First-principles data

With r2SCAN+rVV10 with HSE06 band edges, we obtain for the Tm self-interstitial (Tm_i) in thulium oxyiodide (P4/nmm) (at the chemical potential limit most favorable to the defect) a ΔHf (EF = E_VBM + Eg/2) of 1.88 eV.
With r2SCAN, we obtain for a dilute Cu solute in La3V2N6 (I4/mmm) (remark: it replaces V) a solution enthalpy at the solid solubility limit of 1.58 eV and a solute relaxation volume of 3.3 Å³ per solute atom.
Calculations on the BaMo2O8Zn(01-12) surface (P-3m1) (terminated by 2 O, with O beneath) with r2SCAN yield a filled surface-state position with respect to the VB maximum of 0.38 eV and an average surface stress (fxx + fyy)/2 (positive in tension) of 0.6 N/m.
Calculations on a Li-on-Cd substitution (LiCd) in Cd2HgMgSe4 (I-42m) (at the chemical potential limit most favorable to the defect) with r2SCAN+rVV10 with HSE06 band edges yield a ΔHf (EF = E_VBM + Eg/2) of 0.44 eV.
Calculations on F on O's site in SnHPO4 (P21/c) (site 4e at 0.49 0.08 0.77, in equilibrium with the phases into which the crystal would decompose) with r2SCAN+rVV10 with HSE06 band edges yield a ΔHf (EF = E_VBM + Eg/2) of 0.92 eV.
Calculations on a Mg-on-Tb substitution (MgTb) in KS2Tb (R-3m) with r2SCAN+rVV10 with HSE06 band edges yield a PL FWHM (300 K, electron capture, initial charge 0) of 0.52 eV.
With HSE06, we obtain for C2H3CuN4S (P21/c) a computed bandgap in the monolayer limit of 3.45 eV.
Calculations on a neutral Pd vacancy in Pd3Si (Pnma) (site 4c at 0.01 0.25 0.1, Pd-rich) with r2SCAN yield an energy of formation of 1.50 eV.
With r2SCAN, we obtain for the MgCu2-type Al2Ca(100) surface (Ca-terminated, with 2 Al beneath) an electron work function of 2.56 eV.
With r2SCAN with HSE06 band edges, we obtain for interstitial Li (Li_i) in magnesium cyanamide (P63/mmc) (remark: further charges may be stable) a no-phonon line energy for hole trapping by the defect in charge state 0 of 3.62 eV, a reorganisation energy λ for hole capture by a centre of charge 0 of 2.00 eV, a mean phonon energy Eph for capture of a hole by the 0 charge state of 100 meV, a lower bound on the electron–phonon coupling strength (Huang–Rhys S) for hole capture at defect charge 0 of 19.9, a classical barrier ΔEb for non-radiative hole capture in the 0 charge state of 0.33 eV and a peak emission energy Eem for hole capture at charge 0 (if radiative) of 1.62 eV.
Calculations on Li_i migration in silicon (singly positive) with HSE06 yield a 3D migration barrier of 0.64 eV.
With r2SCAN, we obtain for the CaP4(001) surface (P21/c) (terminated by a half layer of P, with Ca beneath, from the bulk band edges) an EA of 3.03 eV.